{"compound": "Cs6Au2BrCl3", "space_group": "C2/m", "method": "r²SCAN+rVV10", "formation energy [eV per atom]": -1.56}
{"compound": "Pr(ClO3)3·2H2O", "space_group": "P212121", "method": "r²SCAN+rVV10", "formation energy [eV per atom]": -0.89}